We ran HSE06 ΔSCF on r²SCAN+rVV10 geometries on a C atom (in C4H12NSi; bonded to 2 H, N and C; one of 2 alike) of the adsorbed product of the step O-H* + SiH2(NEt2)2 → O-SiH2(NEt2)* + HNEt2 on chlorinated α-Al<sub>2</sub>O<sub>3</sub>(0001) surface holding 5.1 bridging OH and 5.1 terminal Cl per nm² (coverage 0.73 per nm²) (remark: its lab check passed, but had no case like this; the product may have lower forms) and found that its C 1s BE (vs. E<sub>vac</sub> of the adsorbate-free surface, one-point calibration to experiment) is 291.82 eV.

We ran RPBE ΔSCF on r²SCAN+rVV10 geometries on a C atom (bonded to 2 O and C, and to Ta of the surface) of intact adsorbed CF3COOH on distorted cubic TaN(100) without adsorbates (coverage 0.65 per nm²) (remark: its lab check passed, but had no case like this; the thin slab distorts; the surface is metastable, as it has a lower form; the slab is probably too thin, so it may be 0.4 eV off) and found that its BE(C 1s) relative to the Fermi edge with single-line experimental calibration is 286.79 eV.

We ran HSE06 ΔSCF on r²SCAN+rVV10 geometries on a C atom (in a molecule with no bond to the surface; bonded to 3 H and O; C-O 1.41 Å) of intact adsorbed Hf(OMe)4 on α-cristobalite SiO<sub>2</sub>(101) surface with 2.4 OSi(CH3)3 and 2.4 OH groups per nm² (coverage 0.61 per nm²) (remark: its lab check passed, but had no case like this; one of several forms of this termination) and found that its C 1s BE (vs. E<sub>vac</sub> of the adsorbate-free surface, one-point calibration to experiment) is 290.61 eV.

When a C atom (in C2H5; bonded to 2 H and C, and to 3 Ta of the surface) of reacted GaEt3 (split into C2H5Ga (on Ta), C2H5 (on Ta), C2H4 (on Ta) and H (on Ta)) on bare Ta(110) (coverage 0.81 per nm²) is calculated with RPBE ΔSCF on r²SCAN+rVV10 geometries (remark: its lab check passed, but had no case like this; other products may be lower), the BE(C 1s) relative to the Fermi edge with single-line experimental calibration is 284.75 eV.

When a C atom (bonded to 3 H and N; one of 6 alike) of intact adsorbed Ga(NMe2)3 on amorphous InGaZnO4 with 6.9 OH per nm² (coverage 0.86 per nm²) is calculated with HSE06 ΔSCF on r²SCAN+rVV10 geometries (remark: its lab check passed, but had no case like this; one small patch, and a learned potential made the glass; the surface is metastable, as it has a lower form; a bond of the surface opens), the C 1s BE (vs. E<sub>vac</sub> of the adsorbate-free surface, one-point calibration to experiment) is 290.72 eV.

When a C atom (in C7H12NOZr; bonded to H, 2 C and Zr; one of 5 alike) of the adsorbed product of the step O-Zr(C5H5)(NMe2)2* + H2O → O-Zr(C5H5)(NMe2)(OH)* + HNMe2 (earlier: ZrCp(NMe2)3 binds at O-H and loses NMe2 as HNMe2) on hydroxylated hexagonal La2O3(0001), with 10.0 OH per nm² (coverage 0.83 per nm²) is calculated with PBEsol ΔSCF on r²SCAN+rVV10 geometries (remark: its lab check passed, but had no case like this; one of several forms of this termination; the surface is metastable, as it has a lower form; the product may have lower forms; a little less sure, as it converged slowly), the C 1s BE (vs. E<sub>vac</sub> of the adsorbate-free surface, one-point calibration to experiment) is 288.18 eV.

We ran HSE06 ΔSCF on r²SCAN+rVV10 geometries on a C atom (bonded to H, O and C, and to O of the surface) of intact adsorbed butanal on hydroxylated anatase TiO<sub>2</sub>(001) surface (4.7 terminal OH/nm²) (coverage 0.78 per nm²) (remark: the real surface's full reconstruction is left out; at best metastable, as a reacted form is lower; a bond of the surface opens) and found that its C 1s BE (vs. E<sub>vac</sub> of the adsorbate-free surface, one-point calibration to experiment) is 293.88 eV.

We ran RPBE ΔSCF on r²SCAN+rVV10 geometries on a C atom (in CH3; bonded to 3 H, and to Pt of the surface) of the adsorbed product of the step AlMe2(OiPr) → AlMe(OiPr)* + Me* on bare Pt(111) (coverage 0.94 per nm²) (remark: its lab check passed, but had no case like this; the program warned about the relaxation's electronic state; the product may have lower forms) and found that its BE(C 1s) relative to the Fermi edge with single-line experimental calibration is 282.95 eV.

When a C atom (bonded to 3 H and C) of intact adsorbed HNEtMe on pristine Ru(0001) (coverage 0.99 per nm²) is calculated with PBEsol ΔSCF on r²SCAN+rVV10 geometries (remark: its lab check passed, but had no case like this), the BE(C 1s) relative to the Fermi edge with single-line experimental calibration is 284.57 eV.

We ran r²SCAN ΔSCF on r²SCAN+rVV10 geometries on a C atom (in C3H10AlN2O; bonded to 3 H and C; one of 2 alike) of the adsorbed product of the step N-AlMe(OiPr)* + N2H4 → N-Al(OiPr)(NHNH2)* + CH4 (earlier: AlMe2(OiPr) monomer binds at N-H and loses Me as CH4) on AlN(10-10) with one NH<sub>2</sub> on each surface Al atom and one H on each surface N atom (coverage 1.08 per nm²) (remark: its lab check passed, but had no case like this; the product may have lower forms) and found that its C 1s BE (vs. E<sub>vac</sub> of the adsorbate-free surface, one-point calibration to experiment) is 289.33 eV.

We ran HSE06 ΔSCF on r²SCAN+rVV10 geometries on a C atom (bonded to 3 H and C; 1.8 Å above the adsorbate-free surface's top heavy atom; one of 2 alike) of intact adsorbed GaEt3 on OH- and NH-covered beta-phase Si<sub>3</sub>N<sub>4</sub>(0001) (6.0 and 6.0 per nm², respectively) (coverage 0.67 per nm²) (remark: its lab check passed, but had no case like this; the surface is metastable, as it has a lower form) and found that its C 1s BE (vs. E<sub>vac</sub> of the adsorbate-free surface, one-point calibration to experiment) is 289.54 eV.

We ran r²SCAN ΔSCF on r²SCAN+rVV10 geometries on a C atom (bonded to H and 2 C, and to Rh of the surface; one of 3 alike) of intact adsorbed Pt(MeCp)Me3 on pristine Rh(111) (coverage 1.01 per nm²) (remark: its lab check passed, but had no case like this; partly dissociated, with a bond stretched by over 18%) and found that its BE(C 1s) relative to the Fermi edge with single-line experimental calibration is 283.74 eV.

We ran PBEsol ΔSCF on r²SCAN+rVV10 geometries on a C atom (bonded to O and 2 C, and to Ti of the surface) of intact adsorbed hexafluoroacetylacetone (enol) on TiN(111) with a complete NH monolayer at the would-be N positions (coverage 1.08 per nm²) (remark: its lab check passed, but had no case like this; an idealized termination; a bond of the surface opens) and found that its BE(C 1s) relative to the Fermi edge with single-line experimental calibration is 285.69 eV.

When a C atom (bonded to O and Co, and to Cu of the surface; one of 4 alike) of intact adsorbed Co2(CO)8 on pristine Cu(111) (coverage 1.14 per nm²) is calculated with r²SCAN ΔSCF on r²SCAN+rVV10 geometries (remark: its lab check passed, but had no case like this; at best metastable, as a reacted form is lower), the BE(C 1s) relative to the Fermi edge with single-line experimental calibration is 285.82 eV.

When a C atom (in C2F3O2; bonded to 3 F and C) of reacted CF3COOH (split into C2F3O2 (on Zr) and H (on O)) on clean monoclinic ZrO<sub>2</sub>(-111) surface (coverage 0.75 per nm²) is calculated with HSE06 ΔSCF on r²SCAN+rVV10 geometries (remark: its lab check passed, but had no case like this; other products may be lower), the C 1s BE (vs. E<sub>vac</sub> of the adsorbate-free surface, one-point calibration to experiment) is 297.62 eV.

We ran RPBE ΔSCF on r²SCAN+rVV10 geometries on a C atom (bonded to F and 2 C; one of 2 alike) of intact adsorbed hexafluorobutadiene on bare Al(111) (coverage 0.91 per nm²) (remark: its lab check passed, but had no case like this; at best metastable, as a reacted form is lower) and found that its BE(C 1s) relative to the Fermi edge with single-line experimental calibration is 286.17 eV.